Relaxed structures from a DFT study of interstitial O near the interface of orthorhombic Hf0.5Zr0.5O2(100) on amorphous Al2O3

They can include metastable forms and reference structures, such as a clean host or a free molecule. Learned potentials proposed many of the starting structures, and made any amorphous part.

A periodic cell (Al54Hf25O182Zr25), relaxed in r2SCAN:
286
Lattice="11.3069 0 0 0.0483 11.343 0 0 0 24.4208" pbc="T T T"
O 7.107 3.946 0.035
O 6.2 1.577 0.091
O 3.61 8.169 0.111
O 7.493 8.7 0.126
O 4.481 10.759 0.094
O 1.386 3.393 0.172
O 4.687 4.467 0.226
O 8.613 6.115 0.161
O 10.07 10.07 0.377
O 8.993 2.172 0.509
O 11.126 6.44 0.515
O 1.811 10.972 0.516
Zr 6.426 11.074 0.933
Zr 1.914 1.633 1.138
Zr 8.861 4.248 1.145
Zr 4.138 6.376 1.051
Zr 11.097 8.312 1.221
Hf 1.073 5.061 1.416
Hf 9.874 0.61 1.544
Hf 5.544 3.03 1.459
Hf 7.541 7.21 1.505
Hf 3.252 9.721 1.461
O 3.79 1.814 1.801
O 8.168 10.942 1.962
O 10.649 4.036 2.071
O 1.549 8.584 2.056
O 5.925 6.16 2.232
O 9.441 7.916 2.413
O 0.413 1.134 2.494
O 2.796 5.633 2.527
O 5.092 10.205 2.47
O 7.311 3.406 2.562
O 6.068 1.212 2.705
O 3.869 7.994 2.731
O 1.632 3.393 2.787
O 8.367 5.668 2.8
O 10.583 10.264 2.848
O 0.376 6.4 3.1
O 7.098 8.535 3.111
O 2.646 10.942 3.112
O 9.395 1.751 3.222
O 4.879 3.93 3.219
Zr 4.354 0.643 3.719
Zr 8.809 9.662 3.705
Zr 11.144 2.896 3.782
Zr 2.116 7.429 3.786
Zr 6.591 5.129 3.869
Hf 7.559 1.846 4.076
Hf 3.073 4.088 4.112
Hf 9.882 6.374 4.071
Hf 5.33 8.66 4.087
Hf 0.805 10.905 4.089
O 3.176 2.023 4.622
O 0.949 8.869 4.633
O 7.712 11.119 4.62
O 10 4.341 4.661
O 5.452 6.62 4.702
O 0.151 1.286 5.134
O 2.419 5.829 5.134
O 9.219 8.101 5.086
O 4.691 10.399 5.122
O 6.941 3.538 5.2
O 5.806 1.313 5.381
O 1.314 3.559 5.412
O 8.1 5.84 5.396
O 3.563 8.134 5.377
O 10.361 10.382 5.413
O 8.846 2.034 5.831
O 4.351 4.296 5.843
O 11.135 6.571 5.807
O 6.625 8.859 5.811
O 2.089 11.089 5.831
Zr 1.964 1.798 6.407
Zr 8.753 4.095 6.423
Zr 4.24 6.374 6.412
Zr 11.019 8.641 6.389
Zr 6.515 10.914 6.393
Hf 9.997 0.629 6.711
Hf 0.974 5.158 6.726
Hf 7.769 7.434 6.721
Hf 3.27 9.71 6.732
Hf 5.503 2.889 6.757
O 3.794 1.733 7.297
O 10.589 4 7.301
O 6.091 6.261 7.264
O 1.558 8.576 7.272
O 8.333 10.84 7.296
O 0.467 1.127 7.747
O 2.745 5.669 7.725
O 9.536 7.963 7.749
O 7.276 3.421 7.794
O 5.057 10.219 7.802
O 8.448 5.694 8.024
O 3.924 7.969 8.001
O 10.688 10.214 7.994
O 6.146 1.171 8.058
O 1.615 3.408 8.06
O 9.413 1.768 8.485
O 4.905 4.008 8.498
O 0.39 6.306 8.455
O 7.179 8.539 8.465
O 2.698 10.823 8.488
Zr 6.631 5.174 9.044
Zr 2.142 7.415 9.008
Zr 4.388 0.606 9.07
Zr 11.117 2.879 9.061
Zr 8.885 9.738 9.055
Hf 0.836 10.855 9.288
Hf 7.617 1.875 9.42
Hf 3.093 4.052 9.363
Hf 9.905 6.395 9.358
Hf 5.394 8.641 9.392
O 5.415 6.593 9.842
O 3.2 2.013 9.931
O 0.954 8.842 9.887
O 10.04 4.363 9.967
O 7.723 11.189 9.963
O 0.207 1.211 10.331
O 2.458 5.781 10.261
O 6.975 3.589 10.404
O 9.3 8.12 10.379
O 4.792 10.376 10.513
O 8.086 5.873 10.627
O 10.301 10.451 10.565
O 1.323 3.523 10.745
O 3.557 8.134 10.666
O 5.735 1.374 10.767
O 6.744 8.917 11.06
O 8.887 2.062 11.151
O 4.361 4.285 11.205
O 11.135 6.604 11.19
O 2.191 10.962 11.16
Zr 1.903 1.589 11.551
Zr 4.152 6.35 11.62
Zr 11.097 8.777 11.619
Zr 8.682 4.152 11.677
Zr 6.58 10.942 11.733
Hf 7.874 7.481 11.93
Hf 0.865 5.096 11.953
Hf 3.458 9.64 12.13
Hf 10.043 0.617 12.162
Hf 5.384 2.866 12.182
O 5.996 6.678 12.397
O 10.489 4.105 12.625
O 8.499 10.671 12.711
O 3.488 1.963 12.763
O 2.461 5.95 12.759
O 1.53 8.513 12.779
O 11.293 10.451 12.916
O 0.412 1.66 12.956
O 7.1 3.647 13.024
O 9.66 8.168 13.031
O 6.494 1.163 13.254
O 8.614 5.854 13.293
O 5.247 10.191 13.255
O 3.936 7.809 13.382
O 9.39 1.946 13.826
O 7.334 8.294 13.771
Al 10.933 2.965 13.936
O 1.388 3.87 13.868
O 2.851 10.403 13.922
Al 2.122 7.193 14.027
Al 5.689 7.624 13.976
O 4.438 3.808 14.098
Al 8.671 9.467 14.097
Al 7.754 2.49 14.247
Al 2.916 2.912 14.168
Al 1.155 9.895 14.207
O 0.266 6.273 14.303
Al 9.878 6.886 14.379
Al 7.623 5.461 14.743
Al 6.354 0.233 14.807
O 5.925 5.988 14.841
Al 4.191 9.924 15.042
O 10.412 9.654 15.059
Al 4.432 5.122 15.227
O 2.749 5.827 15.337
O 1.609 8.393 15.285
O 7.751 10.472 15.287
O 8.054 3.901 15.401
Al 0.96 4.946 15.368
O 9.69 8.42 15.496
O 5.275 8.483 15.489
O 6.951 1.687 15.564
O 10.79 3.838 15.564
O 0.923 11.118 15.618
O 2.396 2.31 15.65
O 8.812 6.341 15.776
O 5.019 11.313 15.817
Al 1.702 1.052 16.532
Al 9.333 3.921 16.647
O 3.236 9.897 16.572
Al 11.143 10.214 16.643
O 4.395 4.82 16.968
Al 6.086 8.1 17.036
Al 2.196 8.601 16.95
Al 8.173 10.243 16.991
Al 7.31 1.946 17.216
O 1.138 5.226 17.196
O 9.061 2.278 17.338
O 7.814 8.564 17.367
Al 2.891 5.633 17.492
O 6.581 6.404 17.465
O 9.779 10.871 17.47
Al 4.326 10.989 17.508
Al 8.534 6.808 17.632
O 7.272 0.242 17.781
O 0.426 1.326 17.768
O 3.096 7.353 17.768
O 0.706 9.192 17.792
O 2.8 0.681 17.867
Al 5.89 4.805 17.937
O 5.336 9.404 17.932
O 6.416 3.167 17.967
O 8.964 5.008 18.009
Al 10.057 1.157 18.301
O 10.288 7.118 18.267
Al 0.188 5.84 18.581
O 5.033 0.243 19.047
Al 1.62 1.074 19.189
O 3.072 5.332 19.309
Al 11.303 8.326 19.268
O 1.196 7.01 19.449
Al 6.88 0.084 19.485
Al 4.989 9.226 19.619
O 1.656 2.834 19.744
O 5.796 4.917 19.699
O 7.952 6.772 19.733
O 10.19 2.127 19.82
O 10.847 4.74 19.792
Al 3.04 7.24 19.753
O 3.202 9.197 19.837
O 4.971 7.48 19.875
O 8.797 0.186 19.981
Al 9.021 5.118 19.955
O 0.502 11.173 19.973
O 9.795 8.894 20.131
Al 3.039 3.865 20.246
O 4.422 2.801 20.324
O 8.088 3.689 20.335
Al 6.277 6.44 20.34
O 6.8 1.596 20.396
Al 0.078 3.214 20.434
O 6.429 9.988 20.371
O 2.724 0.53 20.528
Al 4.404 1.054 20.461
Al 6.247 3.347 20.456
Al 8.586 1.976 20.654
Al 2.03 10.219 20.748
Al 10.236 10.57 20.664
O 0.79 8.929 20.962
Al 8.878 7.674 21.131
O 9.303 5.977 21.575
O 3.015 7.165 21.8
O 2.509 4.282 21.94
O 4.978 0.276 21.974
O 0.209 2.757 22.139
O 6.386 6.242 22.082
O 7.734 8.683 22.056
Al 6.303 10.287 22.115
O 6.187 3.501 22.277
O 8.721 2.051 22.422
O 0.456 6.335 22.439
Al 0.26 8.094 22.403
O 2.762 10.081 22.42
O 10.273 10.562 22.413
Al 2.117 5.89 22.642
O 5.28 8.882 22.56
Al 3.575 8.539 22.802
Al 1.787 2.972 22.925
O 9.862 7.975 22.912
Al 3.619 0.12 23.118
Al 6.572 7.766 23.115
Al 10.046 5.993 23.29
O 2.728 1.592 23.395
Al 7.25 2.482 23.369
Al 10.175 2.46 23.431
Al 6.033 4.964 23.398
Al 8.838 9.568 23.406
O 7.427 10.867 23.376
O 10.027 4.218 23.778
O 0.809 8.926 23.822
Al 0.239 10.667 23.814
O 11.144 1.084 24.23
O 5.916 6.672 24.341
O 2.412 5.824 24.372

A periodic cell (Al54Hf25O182Zr25), relaxed in r2SCAN:
286
Lattice="11.3069 0 0 0.0483 11.343 0 0 0 24.4208" pbc="T T T"
O 7.106 3.955 0.012
O 6.184 1.602 0.068
O 3.618 8.187 0.111
O 7.528 8.696 0.113
O 4.475 10.791 0.087
O 1.378 3.404 0.166
O 4.692 4.488 0.214
O 8.612 6.122 0.158
O 10.078 10.084 0.383
O 9.013 2.188 0.532
O 11.123 6.453 0.515
O 1.798 10.983 0.531
Zr 6.422 11.101 0.916
Zr 1.905 1.643 1.13
Zr 8.857 4.254 1.139
Zr 4.138 6.392 1.051
Zr 11.097 8.324 1.225
Hf 5.535 3.048 1.448
Hf 1.069 5.07 1.417
Hf 9.874 0.617 1.545
Hf 7.545 7.219 1.502
Hf 3.248 9.74 1.451
O 3.782 1.829 1.795
O 8.161 10.951 1.962
O 10.64 4.058 2.079
O 1.546 8.599 2.063
O 5.924 6.169 2.223
O 9.436 7.925 2.417
O 0.408 1.143 2.496
O 2.791 5.644 2.529
O 5.087 10.219 2.461
O 7.301 3.418 2.55
O 6.062 1.224 2.689
O 3.863 8.004 2.73
O 1.623 3.402 2.782
O 8.36 5.677 2.801
O 10.575 10.27 2.859
O 0.368 6.413 3.103
O 7.089 8.543 3.109
O 2.64 10.947 3.118
O 9.388 1.758 3.227
O 4.869 3.942 3.212
Zr 4.345 0.653 3.709
Zr 8.797 9.668 3.702
Zr 11.135 2.903 3.778
Zr 2.109 7.44 3.785
Zr 6.581 5.138 3.864
Hf 7.549 1.852 4.064
Hf 3.063 4.096 4.106
Hf 9.873 6.38 4.071
Hf 5.32 8.669 4.081
Hf 0.799 10.908 4.092
O 3.162 2.029 4.619
O 0.938 8.872 4.647
O 7.702 11.125 4.622
O 9.989 4.347 4.664
O 5.434 6.626 4.696
O 0.138 1.289 5.132
O 2.403 5.835 5.13
O 9.205 8.107 5.092
O 4.678 10.404 5.118
O 6.93 3.541 5.187
O 5.79 1.318 5.364
O 1.298 3.566 5.406
O 8.086 5.845 5.399
O 3.548 8.139 5.381
O 10.349 10.384 5.426
O 8.828 2.035 5.832
O 4.339 4.302 5.837
O 11.116 6.576 5.817
O 6.612 8.861 5.813
O 2.076 11.092 5.836
Zr 1.942 1.802 6.401
Zr 8.738 4.095 6.417
Zr 4.223 6.376 6.407
Zr 10.995 8.644 6.398
Zr 6.497 10.919 6.383
Hf 9.974 0.629 6.716
Hf 5.488 2.889 6.74
Hf 0.955 5.158 6.722
Hf 7.753 7.438 6.723
Hf 3.248 9.709 6.735
O 3.777 1.732 7.291
O 10.571 3.998 7.301
O 6.076 6.265 7.259
O 1.53 8.584 7.291
O 8.309 10.836 7.308
O 0.445 1.124 7.74
O 2.722 5.672 7.713
O 7.253 3.423 7.78
O 9.515 7.963 7.772
O 5.036 10.216 7.796
O 6.136 1.166 8.032
O 1.598 3.403 8.049
O 8.435 5.692 8.034
O 3.899 7.967 8.006
O 10.652 10.213 8.022
O 9.386 1.77 8.488
O 4.888 4 8.486
O 0.362 6.3 8.472
O 7.157 8.536 8.473
O 2.671 10.814 8.503
Zr 6.617 5.168 9.034
Zr 2.116 7.403 9.011
Zr 4.371 0.603 9.05
Zr 11.098 2.877 9.051
Zr 8.843 9.744 9.076
Hf 0.81 10.841 9.298
Hf 7.584 1.867 9.411
Hf 3.081 4.026 9.355
Hf 9.877 6.407 9.373
Hf 5.366 8.631 9.391
O 5.39 6.577 9.829
O 3.157 1.982 9.922
O 0.925 8.824 9.925
O 10.033 4.375 9.98
O 7.688 11.191 9.982
O 2.432 5.752 10.237
O 0.174 1.208 10.31
O 6.986 3.594 10.385
O 9.287 8.134 10.427
O 4.721 10.36 10.497
O 8.063 5.893 10.646
O 10.279 10.454 10.61
O 5.71 1.375 10.716
O 1.286 3.502 10.726
O 3.527 8.09 10.672
O 6.731 8.915 11.049
O 8.867 2.065 11.155
O 4.354 4.249 11.189
O 11.091 6.611 11.242
O 2.087 10.934 11.213
Zr 1.858 1.588 11.542
Zr 4.154 6.294 11.598
Zr 8.658 4.155 11.668
Zr 11.066 8.778 11.662
Zr 6.466 10.92 11.735
Hf 0.831 5.07 11.932
Hf 7.86 7.502 11.959
Hf 3.353 9.566 12.13
Hf 9.955 0.623 12.156
Hf 5.368 2.807 12.209
O 5.973 6.734 12.379
O 10.467 4.09 12.635
O 3.439 1.954 12.746
O 2.465 5.856 12.707
O 8.399 10.719 12.712
O 1.498 8.489 12.838
O 0.354 1.608 12.945
O 7.117 3.555 13.006
O 11.105 10.42 13.027
O 6.152 1.061 13.22
O 9.656 8.211 13.156
O 5.108 9.974 13.177
O 8.617 5.866 13.311
O 3.858 7.711 13.408
O 1.389 3.809 13.84
O 7.325 8.28 13.819
O 9.376 2 13.898
Al 10.955 2.954 13.938
Al 5.626 7.695 13.941
Al 2.16 7.085 13.97
O 2.771 10.367 13.964
O 4.476 3.758 14.099
Al 2.929 2.893 14.167
O 0.348 6.201 14.223
Al 9.989 6.826 14.249
Al 8.54 9.589 14.151
Al 1.053 10.101 14.2
Al 7.869 2.749 14.383
O 5.927 6.041 14.808
Al 6.247 0.442 14.87
Al 7.674 5.756 14.863
Al 4.174 9.94 15.022
Al 4.492 5.094 15.214
O 7.462 10.566 15.25
O 2.792 5.711 15.292
O 0.444 8.68 15.271
Al 1.04 4.903 15.371
O 6.917 1.892 15.543
O 8.106 4.155 15.456
O 1.716 7.984 15.547
O 5.255 8.52 15.478
O 2.396 2.281 15.639
O 10.828 3.875 15.559
O 9.645 9.642 15.552
O 8.988 6.659 15.723
O 0.767 11.169 15.657
O 4.838 0.069 15.782
Al 1.662 1.05 16.541
O 3.205 9.877 16.543
Al 11.063 9.994 16.583
Al 9.409 3.997 16.667
Al 8.396 10.299 16.799
O 4.481 4.839 16.966
Al 6.168 8.201 16.981
Al 7.357 1.976 17.227
O 9.113 2.341 17.246
O 1.201 5.221 17.207
Al 2.292 8.605 17.19
O 7.878 8.661 17.348
O 6.698 6.466 17.355
Al 2.961 5.59 17.54
Al 4.308 11.008 17.484
Al 8.616 6.942 17.647
O 9.938 10.935 17.627
O 7.417 0.276 17.728
O 0.524 1.56 17.802
O 3.213 7.299 17.835
O 2.772 0.629 17.857
Al 5.998 4.874 17.9
O 0.77 9.212 17.877
O 5.321 9.423 17.901
O 6.51 3.228 17.982
O 9.019 5.107 17.976
Al 10.174 1.255 18.179
O 10.364 7.171 18.271
Al 0.231 5.851 18.581
O 5.101 0.323 18.937
Al 1.675 1.096 19.211
O 3.116 5.303 19.348
Al 0.067 8.344 19.324
Al 6.942 0.066 19.423
O 1.25 6.993 19.467
Al 4.993 9.212 19.585
O 5.876 4.982 19.656
O 7.995 6.826 19.714
O 10.156 2.066 19.789
O 1.675 2.825 19.829
O 10.86 4.715 19.756
Al 3.091 7.199 19.802
O 3.206 9.191 19.784
Al 9.048 5.139 19.949
O 5.003 7.489 19.905
O 0.563 11.214 20.028
O 8.694 0.125 20.187
O 9.859 8.906 20.16
O 6.775 1.621 20.33
O 4.46 2.835 20.293
O 8.132 3.692 20.314
Al 3.053 3.853 20.298
O 6.388 10.008 20.331
Al 4.524 1.08 20.413
Al 0.049 3.173 20.414
Al 6.279 3.387 20.388
Al 6.334 6.482 20.353
O 2.836 0.527 20.496
Al 8.562 1.938 20.662
Al 2.074 10.242 20.739
Al 10.245 10.613 20.66
O 0.862 8.924 20.977
Al 8.915 7.709 21.136
O 9.332 5.999 21.557
O 3.061 7.16 21.813
O 5.045 0.312 21.964
O 2.518 4.289 21.976
O 7.753 8.733 22.035
O 0.175 2.758 22.131
O 6.452 6.274 22.086
Al 6.357 10.295 22.081
O 6.186 3.552 22.229
O 8.692 2.074 22.431
O 0.471 6.361 22.442
Al 0.272 8.123 22.411
O 2.809 10.095 22.405
O 10.32 10.559 22.418
O 5.313 8.909 22.568
Al 2.127 5.902 22.656
Al 3.613 8.556 22.804
Al 1.759 2.969 22.915
O 9.868 7.987 22.914
Al 3.663 0.153 23.073
Al 6.604 7.796 23.12
Al 7.201 2.513 23.322
Al 10.057 6.006 23.29
O 2.714 1.591 23.377
Al 10.154 2.47 23.436
Al 6.044 4.997 23.387
Al 8.861 9.594 23.404
O 7.443 10.878 23.39
O 10.029 4.232 23.776
O 0.823 8.938 23.836
Al 0.254 10.682 23.82
O 11.143 1.098 24.231
O 5.91 6.696 24.33
O 2.41 5.845 24.386

A periodic cell (Al54Hf25O182Zr25), relaxed in r2SCAN:
286
Lattice="11.3069 0 0 0.0483 11.343 0 0 0 24.4208" pbc="T T T"
O 7.106 3.956 0.023
O 6.181 1.598 0.073
O 3.609 8.176 0.115
O 7.516 8.695 0.132
O 4.476 10.777 0.084
O 1.382 3.403 0.15
O 4.688 4.482 0.217
O 8.611 6.112 0.163
O 10.08 10.076 0.412
O 8.986 2.172 0.505
O 11.125 6.447 0.513
O 1.812 10.987 0.515
Zr 6.418 11.102 0.936
Zr 1.908 1.647 1.127
Zr 8.858 4.242 1.149
Zr 4.138 6.384 1.059
Zr 11.1 8.312 1.25
Hf 1.072 5.062 1.414
Hf 5.536 3.042 1.451
Hf 7.547 7.208 1.512
Hf 3.251 9.736 1.457
Hf 9.87 0.619 1.553
O 3.785 1.821 1.788
O 8.162 10.952 1.967
O 10.651 4.039 2.068
O 1.554 8.602 2.068
O 5.931 6.153 2.223
O 9.438 7.914 2.423
O 0.417 1.133 2.493
O 7.307 3.406 2.55
O 2.793 5.635 2.525
O 5.09 10.211 2.462
O 6.063 1.217 2.692
O 3.872 7.994 2.724
O 1.634 3.393 2.773
O 8.37 5.663 2.796
O 10.574 10.269 2.869
O 0.374 6.416 3.086
O 7.095 8.537 3.106
O 2.648 10.939 3.117
O 9.396 1.763 3.219
O 4.875 3.932 3.211
Zr 4.352 0.642 3.719
Zr 8.802 9.658 3.713
Zr 11.153 2.89 3.78
Zr 2.12 7.433 3.788
Zr 6.59 5.125 3.868
Hf 7.558 1.841 4.069
Hf 3.073 4.085 4.109
Hf 9.884 6.37 4.072
Hf 5.329 8.659 4.084
Hf 0.808 10.898 4.098
O 3.174 2.02 4.618
O 0.947 8.862 4.64
O 7.718 11.119 4.621
O 10.01 4.338 4.656
O 5.445 6.618 4.686
O 0.15 1.279 5.133
O 2.417 5.824 5.124
O 9.22 8.096 5.091
O 4.691 10.394 5.119
O 6.945 3.528 5.183
O 5.804 1.304 5.365
O 1.315 3.552 5.401
O 8.1 5.831 5.376
O 3.561 8.131 5.372
O 10.367 10.372 5.434
O 8.844 2.018 5.827
O 4.356 4.29 5.83
O 11.134 6.565 5.804
O 6.631 8.853 5.797
O 2.091 11.081 5.833
Zr 1.958 1.788 6.407
Zr 8.759 4.084 6.411
Zr 4.24 6.368 6.405
Zr 11.018 8.634 6.404
Zr 6.516 10.906 6.391
Hf 9.986 0.615 6.726
Hf 5.505 2.877 6.741
Hf 0.976 5.148 6.719
Hf 7.778 7.425 6.705
Hf 3.27 9.7 6.737
O 6.098 6.252 7.237
O 3.796 1.715 7.291
O 10.595 3.982 7.296
O 1.556 8.574 7.276
O 8.325 10.82 7.307
O 0.465 1.109 7.744
O 2.748 5.655 7.704
O 7.274 3.408 7.763
O 9.538 7.948 7.761
O 5.062 10.2 7.797
O 6.157 1.154 8.034
O 1.625 3.388 8.048
O 8.472 5.67 7.984
O 3.923 7.954 7.989
O 10.659 10.204 8.031
O 0.394 6.287 8.446
O 7.18 8.507 8.44
O 9.411 1.77 8.485
O 4.913 3.98 8.48
O 2.696 10.807 8.495
Zr 4.401 0.584 9.05
Zr 6.648 5.164 9.01
Zr 2.142 7.39 9.005
Zr 11.119 2.871 9.053
Zr 8.852 9.714 9.092
Hf 9.903 6.397 9.347
Hf 0.831 10.832 9.296
Hf 7.613 1.864 9.415
Hf 3.114 4.013 9.353
Hf 5.404 8.587 9.395
O 5.392 6.539 9.812
O 3.203 1.974 9.934
O 0.945 8.821 9.883
O 10.081 4.373 9.999
O 7.73 11.189 9.968
O 2.469 5.736 10.228
O 0.19 1.2 10.325
O 7.028 3.597 10.356
O 9.334 8.114 10.412
O 8.079 5.902 10.547
O 4.765 10.336 10.498
O 3.563 8.069 10.642
O 10.318 10.443 10.629
O 5.749 1.359 10.718
O 1.318 3.486 10.715
O 6.837 8.907 10.98
O 8.894 2.037 11.165
O 4.386 4.231 11.207
O 11.147 6.612 11.173
O 2.131 10.933 11.187
Zr 1.891 1.569 11.536
Zr 4.147 6.274 11.617
Zr 11.102 8.761 11.645
Zr 8.629 4.178 11.665
Zr 6.531 10.866 11.707
Hf 0.805 5.05 11.884
Hf 7.921 7.439 11.965
Hf 3.41 9.538 12.097
Hf 10.012 0.642 12.155
Hf 5.339 2.741 12.221
O 5.942 6.866 12.323
O 10.466 4.124 12.659
O 2.397 5.875 12.706
O 1.584 8.525 12.658
O 8.465 10.706 12.709
O 3.425 2 12.773
O 0.401 1.648 12.958
O 7.099 3.395 12.978
O 8.341 5.727 13.105
O 9.716 8.117 13.137
O 5.236 9.752 13.138
O 11.148 10.399 13.083
O 6.085 0.913 13.223
O 3.834 7.698 13.416
O 7.418 8.275 13.838
O 9.423 1.998 13.922
O 1.372 3.892 13.932
Al 5.646 7.857 13.861
O 2.903 10.496 13.895
Al 10.971 2.996 13.964
Al 2.14 7.13 13.955
O 4.417 3.841 14.133
Al 8.688 9.543 14.096
Al 2.901 2.932 14.199
Al 1.194 10.16 14.177
Al 7.908 2.745 14.386
O 0.343 6.404 14.435
Al 7.707 5.785 14.753
O 5.954 6.123 14.786
Al 10.226 7.421 14.767
Al 6.363 0.341 14.858
O 1.565 8.544 14.984
Al 4.138 9.911 15.086
Al 4.492 5.225 15.187
O 7.758 10.581 15.263
O 8.084 4.173 15.429
Al 0.972 5.007 15.405
O 2.771 5.882 15.352
O 10.007 9.12 15.418
O 6.954 1.836 15.511
O 5.266 8.542 15.481
O 2.36 2.11 15.558
O 10.809 3.911 15.593
O 8.966 6.627 15.743
O 0.785 11.004 15.705
O 5.013 11.315 15.808
O 1.044 8.337 16.312
Al 1.651 0.951 16.548
O 3.194 9.892 16.613
Al 9.374 4.027 16.658
Al 11.15 9.832 16.692
O 4.456 4.906 16.939
Al 8.295 10.318 16.93
Al 6.142 8.172 16.976
Al 7.332 2.003 17.201
O 9.086 2.35 17.237
O 1.182 5.251 17.227
O 7.876 8.655 17.322
O 6.665 6.485 17.425
O 9.887 10.895 17.446
Al 2.936 5.688 17.466
Al 4.342 11.036 17.495
Al 8.577 6.925 17.675
Al 2.32 8.83 17.662
O 7.362 0.304 17.759
O 0.491 1.441 17.797
O 2.792 0.657 17.877
O 6.469 3.246 17.939
Al 5.946 4.887 17.9
O 3.222 7.354 17.893
O 5.36 9.429 17.913
O 9.017 5.123 17.997
Al 10.122 1.218 18.153
O 10.35 7.229 18.279
O 0.73 9.472 18.259
Al 0.214 5.888 18.583
O 5.086 0.305 18.986
Al 1.65 1.105 19.222
O 3.1 5.309 19.316
Al 11.325 8.351 19.443
Al 6.918 0.095 19.466
O 1.235 7.024 19.482
O 3.126 9.263 19.61
Al 4.977 9.25 19.584
O 10.134 2.119 19.734
O 5.842 4.995 19.665
O 7.981 6.842 19.734
O 1.652 2.842 19.785
O 10.854 4.756 19.773
Al 3.093 7.131 19.811
Al 9.039 5.159 19.966
O 4.966 7.537 19.966
O 8.72 0.158 20.113
O 9.815 8.928 20.226
O 0.528 11.309 20.167
O 6.777 1.648 20.339
O 4.446 2.845 20.301
O 8.105 3.724 20.316
Al 3.033 3.861 20.265
Al 4.493 1.094 20.44
Al 0.036 3.193 20.396
Al 6.258 3.41 20.427
Al 6.308 6.5 20.357
O 6.392 10.013 20.354
O 2.817 0.541 20.504
Al 8.563 1.983 20.636
Al 2.027 10.27 20.745
Al 10.227 10.639 20.719
O 0.839 8.94 21.037
Al 8.89 7.711 21.184
O 9.316 6.004 21.579
O 3.041 7.16 21.798
O 5.035 0.312 21.97
O 2.501 4.289 21.951
O 0.169 2.758 22.111
O 6.436 6.273 22.089
O 7.733 8.735 22.065
Al 6.342 10.289 22.11
O 6.188 3.543 22.252
O 8.7 2.075 22.407
O 0.461 6.359 22.445
O 2.833 10.075 22.366
Al 0.26 8.116 22.459
O 10.27 10.568 22.465
O 5.301 8.9 22.58
Al 2.115 5.893 22.653
Al 3.605 8.539 22.814
Al 1.754 2.962 22.9
O 9.855 7.985 22.944
Al 3.653 0.141 23.083
Al 6.591 7.791 23.137
Al 7.227 2.503 23.349
Al 10.049 5.998 23.31
O 2.71 1.586 23.361
Al 10.155 2.464 23.426
Al 6.042 4.991 23.4
Al 8.847 9.595 23.44
O 7.434 10.881 23.404
O 10.027 4.222 23.777
Al 0.241 10.683 23.845
O 0.825 8.945 23.86
O 11.142 1.103 24.236
O 5.909 6.687 24.338
O 2.412 5.84 24.377
